Simulation summary

DFT (r2SCAN) gives Al at the coincidence interface of Cu(111) with N-terminated wurtzite AlN(000-1) (most stable site, one solute atom per 0.72 nm², matched at 13:9 surface cells, rotated by 13.9°, AlN strained by -2.2% and -2.2%) (remark: an idealized interface, with no sites tried inside the AlN) a r_min(Al–N) measured from the solute of 2.06 angstrom, a r_min(Al–Cu) measured from the solute of 2.54 angstrom, a shortest Al–Al interatomic distance involving the solute of 2.68 angstrom, an Al solute charge from Bader analysis of 2.02 e and a Voronoi cell volume of the Al solute of 12.2 Å3.